Simulation summary

Calculations on an interstitial Mg atom in cubic Al8SbAs7 in No. 216 (chemically ordered alloy) with DD-RSH-CAM yield a distance from the Mg atom to its nearest neighbour, As (charge +2) of 2.53 Å.